- VNbCN (space group P3m1), (112̄0) in-plane biaxial strain of -1.5%: PW91 density of states within about 0.2 eV of the Fermi level 0.531 states/eV per atom, mean Fermi velocity 3.509 10⁵ m/s